Calculated properties

When Co in an interstitial position (Co_i) in wurtzite GaN (P63mc) (charge +2, spin 3/2, about C3v symmetry, nucleus: Co with 3 N at 2.04 Å and 6 Ga at 2.32 to 2.58 Å, part of the defect and with the most spin) is calculated with DD-PBE0 on HSE06 geometries (remark: transition-metal guests' couplings missed their lab check; the orbital term is left out, and may be large), the A_iso(⁵⁹Co) is -127 MHz and the ⁵⁹Co anisotropic HFCC T (A_∥ = a_iso + 2T) is 17.1 MHz.
When an In atom (bonded to 5 O; 2.61 Å from the defect) at interstitial H (charge -1; as H on metal; nearest metals Zn at 1.6 Å, Zn at 1.8 Å, In at 2.6 Å, In at 2.8 Å and Zn at 3.2 Å) in amorphous indium-zinc oxide (1:1 In:Zn) is calculated with LAK on r²SCAN geometries (remark: such values missed their lab check, which had only other elements; a learned potential made the glass; usually not the lowest form at this charge; includes a lasting rearrangement of the glass), the ¹¹⁵In NQCC (C_Q) is -189 MHz.
When a free-standing (112)-oriented anatase TiO2 film (I41/amd, 6 cation layers thick) (with 1 × (O replaced by NH) on each face per 29 Å² cell) is calculated with PBEsol on r²SCAN+rVV10 geometries (remark: not checked against measurements; these methods wrongly put other TiO2 phases below rutile), the energy relative to the bulk rutile (P42/mnm) phase and free NH3 and H2O at 0 K is 375.9 meV per cation and the bulk energy of the corresponding polymorph with respect to rutile (P42/mnm) is -63.4 meV per cation.
When a Mg atom (bonded to 2 C, and to 4 Mo of the surface) of intact adsorbed MgCp2 on uncovered (110) face of molybdenum (coverage 0.89 per nm²) is calculated with PBEsol ΔSCF on r²SCAN+rVV10 geometries (remark: not checked against measurements; partly dissociated, with a bond stretched by over 18%), the core-level Mg 2p3/2 binding-energy shift (relative to Mg bonded to 10 C in gaseous MgCp2, after adding the adsorbate-free surface's work function) is -2.09 eV.
We ran r2SCAN on an In atom (bonded to 6 O; 3.99 Å from the defect) at an O vacancy holding two H (charge +2; as one H on metal and a hydroxyl; the missing O was bonded to 2 In and 2 Zn; nearest metals Zn at 2.0 Å, In at 2.1 Å, In at 2.6 Å, Zn at 3.0 Å and Zn at 3.0 Å) in amorphous In-Zn oxide (In:Zn = 1:2) (remark: such values missed their lab check, which had only other elements; a learned potential made the glass) and found that its ¹¹⁵In NQCC (C_Q) is -170 MHz and its quadrupole asymmetry parameter η is 0.71.
We ran r2SCAN on a Zn atom (bonded to 5 O; 3.70 Å from the defect) at interstitial H (charge -1; as a hydroxyl; nearest metals Zn at 2.4 Å, Zn at 2.4 Å, Zn at 2.6 Å, Zn at 2.7 Å and In at 2.7 Å) in a-InGaZnO (In:Ga:Zn = 1:3:6) (remark: such values missed their lab check; a learned potential made the glass; it may ionize in a larger cell; metals trap two of the electrons, and in HSE06 such forms are almost never as stable as charge +1) and found that its ⁶⁷Zn quadrupolar coupling constant C_Q is 9.4 MHz and its quadrupole asymmetry parameter η is 0.86.
When an O atom (bonded to 4 In at 2.03 to 2.50 Å) in amorphous In-Ga oxide (In:Ga = 3:1) (defect-free, quenched sample 3) is calculated with LAK on r²SCAN geometries (remark: such values missed their lab check; a learned potential made the glass), the C_Q(¹⁷O) is 3.14 MHz.
We ran r2SCAN on an O atom (bonded to 2 In and 2 Zn; 3.90 Å from the defect) at interstitial H (charge -1; as H on metal; nearest metals In at 1.8 Å, In at 2.5 Å, In at 2.9 Å, In at 3.2 Å and Zn at 3.3 Å) in a-InGaZnO (In:Ga:Zn = 2:1:3) (remark: such values missed their lab check; a learned potential made the glass; usually not the lowest form at this charge; the sign means little, as η is near 1) and found that its C_Q(¹⁷O) is 2.63 MHz and its quadrupole asymmetry parameter η is 0.95.